Simulation summary

Crystal & Symmetry & Theory & Mean Bader charge (Nb) [e] & Mean Bader charge (Co) [e] & Mean Bader charge (C) [e] \\
\hline
Nb₄Co₂C & #227 & r2SCAN meta-GGA & 0.94 & -0.91 & -1.95 \\